Computed values

compound & symmetry & theory & log moment slope with log volume & hydrostatic bulk modulus [GPa] \\
\hline
BaFe2GeN2 & P21/m & DFT-r2SCAN & 1.99 & 39.7 \\
tantalum vanadium molybdenum oxide (TaVMoO$_{6}$) & No. 163 & r2SCAN+U & 0.26 & 223 \\